First-principles data

At the PET-OMat-S (machine-learned potential) level, a neutral Pt-on-Sc antisite in Sc2Pt3CuSi4 in P-4m2 (40-atom cell, from the pure elements) shows an E_form of 2.62 eV.

According to r²SCAN, the neutral point defect Va(Pb) in PdPbO2 in #74 (32-atom cell, from the pure elements) has an E_form of 3.55 eV.

According to r²SCAN+SOC, the neutral point defect Va(Y) (next to 3 Sb and 3 Te) in SnY8Sb3Te4 in #166 (32-atom cell, from the pure elements) (remark: doubtful: it includes the strain energy of another functional's geometry) has an E_form of 1.96 eV.

According to r²SCAN+D4+SOC, the neutral point defect Va(Cd) (next to 1 Se and 3 Te) in HgCd4SeTe4 in #8 (30-atom cell, from the pure elements) (remark: doubtful: it includes the strain energy of another functional's geometry) has an E_form of 2.76 eV.

At the r²SCAN+SOC level, a neutral Ta vacancy (site 1 of 2) in Ta3V2N5 in P-6m2 (40-atom cell, from the pure elements) shows an E_form of 3.73 eV.

At the DFT-LDA level, a neutral Sc vacancy in Sc2Ag3 in I4/mmm (25-atom cell, Sc-rich) (remark: doubtful: it includes the strain energy of another functional's geometry) shows an E_form of 2.88 eV.

At the DFT-LDA level, the neutral point defect As(In) (site 1 of 3) in Al2In5As7 in #119 (28-atom cell, from the pure elements) (remark: doubtful: it includes the strain energy of another functional's geometry) shows an E_form of 1.69 eV.

According to HSE, a neutral Rh vacancy in Ca2RhAgN in P4/mmm (30-atom cell, from the pure elements) (remark: doubtful: it includes the strain energy of another functional's geometry) has an E_form of 2.66 eV.